Calculated properties

1. the reaction CH3CH2I* → CH2CH2I* + H* on Ru(0001) precovered with 4.9 C2H5 per nm², 1.02 nm² cell: rev-vdW-DF2 (remark: not checked against measurements; an adsorbed state may be short-lived; the layer has a lower arrangement that the search missed; the search may have missed a lower arrangement of the layer) ΔE_rxn (species adsorbed separately) 0.48 eV
2. cassiterite (tin(IV) oxide), Sn-site Ni (NiSn), overall spin moment 0 μB when the defect charge is 0, 1 μB when it is -1, metastable arrangement when it is -1: DD-r2SCAN (remark: a lower electronic state was found; such values missed their lab check) relaxation energy in charge state 0, from the equilibrium geometry of charge state -1 0.94 eV, mean number of phonons emitted (Huang–Rhys factor) on relaxing in charge state 0 from the charge -1 geometry 17, effective phonon frequency ħΩ for charge state 0 in the 0/-1 configuration coordinate diagram 49 meV, relaxation energy in charge state -1, from the equilibrium geometry of charge state 0 1.00 eV, mean number of phonons emitted (Huang–Rhys factor) on relaxing in charge state -1 from the charge 0 geometry 19, effective phonon frequency ħΩ for charge state -1 in the 0/-1 configuration coordinate diagram 48 meV
3. initially clean TiO2-ended tetragonal SrTiO3(001) slab in which 0.8 O nm⁻² have each been replaced by 2 Cl, reaction O(surface) + 2 HCl(g) → 2 Cl(surface) + H2O(g), surface unit cell of 1.21 nm²: (RPA+rSE)@PBEsol//r2SCAN+rVV10 (remark: not checked against measurements; rSE may overbind here) average reaction energy from zero to this coverage -1.69 eV
4. S diffusion along the Ir(111)/N-terminated TiN(111) coincidence interface, 16:13 coincidence cell, rotation angle 13.9°, TiN strained by 0.8% and 0.8%: RPBE (remark: the same calculation in r2SCAN missed its lab check; an idealized interface) ΔE_seg (reference: most stable solute site in bulk Ir, negative = segregation favored) -2.26 eV
5. gaseous NiCl2(NHMe2), name: dichloro(dimethylamine)nickel: CCSD(T)//ωB97X-D3(BJ) (remark: not checked against measurements; a ground state's spin is unsure) adiabatic ionization potential (cation consists of loosely bound fragments) 9.62 eV
6. ditantalum silicide (Ta2Si) [#140]: PBEsol + non-self-consistent spin-orbit coupling on rescaled r2SCAN geometries DOS_bulk(EF) 0.335 states/(eV atom)
7. Si(001)-(2×1) surface terminated with hydrogen except at the reaction site, band of the rock of GeH2 bonded to two Ge (mixed with the rock of GeH3 bonded to Ge; one mode per cell) at the reacting site after the step Ge2H6(g) → Ge2H5* + H* (at the two atoms of one dimer (bare Ge and bare Ge)), 2.4 nm² supercell: r2SCAN+rVV10 (remark: not checked against measurements; the product may have lower forms) per-cell infrared absorption intensity for light polarized normal to the surface 1.0 km/mol
8. silicon-rich hydrogenated amorphous silicon nitride (SiN:H) with 13% H (modelled as Si52N56H16), reaction Si-H + H2 → Si-H + H2 of one molecule with one Si-H bond, mean over 3 typical bonds: rev-vdW-DF2 on r2SCAN+rVV10 geometries (remark: barely checked against measurements; the glass is a bond-switching model; probably about 0.2 eV too low, to judge by coupled cluster on molecules) saddle-point energy (isolated molecule + pristine glass taken as zero) 2.55 eV, ΔE‡ relative to the molecule's lowest minimum beside the bond 2.39 eV
9. V_Si near the interface of coherently strained Si on Si0.75Ge0.25(001), d_int = 7.6 Å in Si0.75Ge0.25 (interface #1), 1NN shell: 1 Ge, 3 Si: HSE06 (remark: one site in one model; shallow levels aren't counted; a broken-symmetry spin state) equilibrium charge state with EF = E_VBM of Si0.75Ge0.25 1 e, q (EF at Si0.75Ge0.25 CBM) -2 e
10. β-Ga2O3, clean (010) surface, ordered monolayer of the alcohol C10H5F17O (R-OH → RO* + H*, R = 1H,1H,2H,2H-perfluorodecyl, H* on a surface anion), 2-molecule cell, 2.91 molecules/nm²: BEEF-vdW on rev-vdW-DF2 geometries (remark: not checked against measurements; the uncoated surface has a lower, rebuilt form) reaction energy per molecule relative to the uncoated surface and gas-phase molecules (negative = favorable) -2.51 eV
11. CH3NC(CH3)NCH2(a) → CH3NC(CH3)NCH(a) + H(a) on the Al-terminated (100) face of NiAl: rev-vdW-DF2 transition-state C–H bond length for the bond being broken 1.64 Å, absolute value of the transition-state imaginary frequency, frozen slab 697 cm⁻¹, total net Bader charge of the adsorbed species in the TS geometry -3.04 e, ZPE correction to Ea,fwd -0.21 eV
12. amorphous In-Ga-Zn oxide (In:Ga:Zn = 2:3:1), Ga atom (bonded to 4 O; to 5 O without the defect; 2.50 Å from the defect) at an O vacancy (charge +2; the missing O was bonded to 1 In and 2 Ga; nearest metals In at 1.9 Å, Ga at 2.5 Å, Ga at 2.6 Å, Ga at 3.0 Å and Ga at 3.3 Å): r²SCAN (remark: such values missed their lab check; a learned potential made the glass) NQCC C_Q for Ga-71 17.6 MHz, ηQ 0.42